Simulation summary

1. AlPSe2S2 (P222): r2SCAN+rVV10 nearest neighbours (P–S) 2.06 Å, nearest neighbours (P–Se) 2.22 Å, nearest neighbours (Al–S) 2.25 Å, nearest neighbours (Al–Se) 2.38 Å
2. Ca9In3O2 (C2/m): r2SCAN nearest neighbours (Ca–O) 2.31 Å, nearest neighbours (Ca–In) 3.43 Å
3. NaAgZr2F11 (P-1): r2SCAN nearest neighbours (Zr–F) 1.95 Å, nearest neighbours (Ag–F) 2.06 Å, nearest neighbours (Na–F) 2.24 Å
4. In(SeO3)F (P2_1/m): r2SCAN nearest neighbours (Se–O) 1.68 Å, nearest neighbours (In–F) 2.10 Å
5. Ba2GeF8 (C2/m): r2SCAN nearest neighbours (Ge–F) 1.79 Å, nearest neighbours (Ba–F) 2.64 Å
6. Ba4B2ON4 (Cmce): r2SCAN nearest neighbours (B–N) 1.34 Å, nearest neighbours (Ba–O) 2.65 Å
7. ordered Ba1.5Sr0.5SnO3 (P-3m1): r2SCAN nearest neighbours (Sn–O) 2.03 Å, nearest neighbours (Sr–O) 2.41 Å, nearest neighbours (Ba–O) 2.84 Å
8. wurtz-stannite Ag2CdSnS4: r2SCAN+rVV10 nearest neighbours (Sn–S) 2.40 Å, nearest neighbours (Ag–S) 2.51 Å, nearest neighbours (Cd–S) 2.52 Å
9. Ag2AlBO4 (I-4): r2SCAN nearest neighbours (B–O) 1.48 Å, nearest neighbours (Al–O) 1.76 Å, nearest neighbours (Ag–O) 2.38 Å
10. Ca2MoO4 (Pbca): r2SCAN+U nearest neighbours (Mo–O) 2.01 Å, nearest neighbours (Ca–O) 2.26 Å
11. CaMnSi2O6 (C2/c): r2SCAN+U nearest neighbours (Si–O) 1.59 Å, nearest neighbours (Mn–O) 2.12 Å, nearest neighbours (Ca–O) 2.32 Å
12. chalcopyrite LiInTe2 (I-42d): r2SCAN+rVV10 nearest neighbours (Li–Te) 2.74 Å, nearest neighbours (In–Te) 2.80 Å
13. ErZnGa (P6_3mc): r2SCAN nearest neighbours (Zn–Ga) 2.57 Å, nearest neighbours (Er–Zn) 2.92 Å
14. Pb2CoTeO6 (R-3): r2SCAN+U nearest neighbours (Te–O) 1.93 Å, nearest neighbours (Co–O) 2.12 Å, nearest neighbours (Pb–O) 2.58 Å
15. Cd2OTe (I-42d): r2SCAN nearest neighbours (Cd–O) 2.22 Å, nearest neighbours (Cd–Te) 2.84 Å
16. LiF (Fm-3m): r2SCAN nearest neighbours (Li–F) 1.99 Å
17. Sr3Co2O4Cl2 (I4/mmm): r2SCAN+U nearest neighbours (Co–O) 2.01 Å, nearest neighbours (Sr–O) 2.60 Å, nearest neighbours (Co–Cl) 2.85 Å
18. IrP3O9 (P-1): r2SCAN nearest neighbours (P–O) 1.50 Å, nearest neighbours (Ir–O) 2.04 Å
19. AgSbSeS (R3m): r2SCAN+rVV10 nearest neighbours (Sb–Se) 2.53 Å, nearest neighbours (Ag–S) 2.65 Å
20. Cu2MgSiS4 (I-42m): r2SCAN nearest neighbours (Si–S) 2.14 Å, nearest neighbours (Cu–S) 2.30 Å, nearest neighbours (Mg–S) 2.46 Å
21. CsTlF3 (Fm-3m): r2SCAN nearest neighbours (Tl–F) 2.17 Å, nearest neighbours (Cs–F) 3.39 Å
22. CrSeS (P6_3mc): r2SCAN+rVV10 nearest neighbours (Cr–S) 2.32 Å, nearest neighbours (Cr–Se) 2.46 Å
23. ordered Ba0.5Ca0.5TiN2 (P4mm): r2SCAN nearest neighbours (Ti–N) 1.82 Å, nearest neighbours (Ba–N) 2.64 Å, nearest neighbours (Ca–N) 2.68 Å
24. IrS2 (Pnma): r2SCAN nearest neighbours (Ir–S) 2.29 Å
25. GdBi2O4I (P4/mmm): r2SCAN nearest neighbours (Bi–O) 2.24 Å, nearest neighbours (Gd–O) 2.42 Å, nearest neighbours (Bi–I) 3.65 Å
26. KAlMo2O8 (P-3m1): r2SCAN nearest neighbours (Mo–O) 1.72 Å, nearest neighbours (Al–O) 1.89 Å, nearest neighbours (K–O) 2.84 Å
27. RbPrTe4 (P4/nbm): r2SCAN+rVV10 nearest neighbours (Te–Te) 2.79 Å, nearest neighbours (Pr–Te) 3.30 Å, nearest neighbours (Rb–Te) 3.75 Å
28. CaNiH3BP2O10 (C2/c): r2SCAN+U nearest neighbours (H–O) 0.97 Å, nearest neighbours (B–O) 1.45 Å, nearest neighbours (P–O) 1.51 Å, nearest neighbours (Ni–O) 2.03 Å, nearest neighbours (Ca–O) 2.41 Å
29. Ag2P2O7 (C2/m): r2SCAN nearest neighbours (P–O) 1.51 Å, nearest neighbours (Ag–O) 2.12 Å
30. mullite-type BiMn2O5: r2SCAN+U nearest neighbours (Mn–O) 1.88 Å, nearest neighbours (Bi–O) 2.29 Å
31. GeAs4S8 (F-43m): r2SCAN+rVV10 nearest neighbours (Ge–S) 2.22 Å, nearest neighbours (As–S) 2.43 Å
32. GaVF6 (R-3): r2SCAN+U nearest neighbours (Ga–F) 1.89 Å, nearest neighbours (V–F) 1.94 Å